Computed values

Task: estimate the r²SCAN+U+rVV10 result for maricite-type AgMnVO$_{4}$.
Answer: G 36 GPa and tensile modulus 98 GPa

Task: estimate the r²SCAN+U+rVV10 result for monoclinic Sr$_{5}$CuO$_{3}$(O$_{2}$)$_{3}$ (P2/m).
Answer: G 43 GPa and tensile modulus 111 GPa